Calculated properties

Formula  Theory  Remark  top zone-centre optical mode [cm-1]
δ′-NbN  PET-MAD-S 1.6 (machine-learned potential)  without LO-TO splitting  663